Computed values

## strontium hafnium titanium oxide (Sr₂HfTiO₆) in P4/m
MACE-MPA-0 (machine-learned potential) results
arithmetic mean of the Voigt and Reuss shear moduli: 100.9 GPa
E_VRH: 250.8 GPa
C11: 276.0 GPa
C12: 85.96 GPa
C13: 104.8 GPa
C33: 328.6 GPa

## cadmium cobalt oxide (CdCoO₂) in P4̄m2
PET-OMat-S (machine-learned potential) results
remark: not the ground state
arithmetic mean of the Voigt and Reuss shear moduli: 23.70 GPa
E_VRH: 66.28 GPa
C11: 158.8 GPa
C12: 71.11 GPa
C13: 99.94 GPa
C33: 119.8 GPa

## Mo₂NbCN₂ in Pm
MACE-MPA-0 (machine-learned potential) results
arithmetic mean of the Voigt and Reuss shear moduli: 61.21 GPa
E_VRH: 169.4 GPa

## WCrO6 in P4/mmm
PET-OMat-S (machine-learned potential) results
arithmetic mean of the Voigt and Reuss shear moduli: 98.56 GPa
E_VRH: 239.9 GPa
C11: 441.5 GPa
C12: 15.33 GPa
C13: 0.77 GPa
C33: 361.6 GPa